Sc3MnPb2 [#164] | TM (remark: doubtful: it includes the strain energy of another functional's geometry) | E_mix (ref. Sc2Pb and Mn2Pb, both P63/mmc): -40.32 meV/atom